HSE06 gives CdCo3Al2 in P4/mmm (remark: doubtful: it includes the strain energy of another functional's geometry) an energy of formation of -0.07 eV/atom.

PBEsol predicts that Pd₃Ga₂B in Pmm2, #25 has a volume of 13.6 Å³/atom.

r2SCAN predicts that SrLaRh₂N₂ in P-4m2, #115 has a density of states within about 0.2 eV of the Fermi level of 0.330 states/eV per atom.

LDA gives BaIrTe in P-6m2 a volume of 26.9 Å³/atom.

PBEsol gives InGaAs₂ in Cm, #8 an energy of formation of -0.24 eV/atom.

PBEsol gives Ga7N2P2As3 in R3m (+1.5% biaxial strain in the (0001) plane) a lowest optical phonon at the zone centre (negative if imaginary) of 37.33 cm⁻¹.

HSE06+D3 gives Zr₂PtS₆ in P-3m1, #164 (uniaxial [1-100] strain of +3%, laterally clamped) a theoretical band gap of 1.36 eV.

SevenNet-0 (machine-learned potential) gives Ru4NiRh3P4 in P-43m a lowest optical phonon at the zone centre (negative if imaginary) of 83.03 cm⁻¹.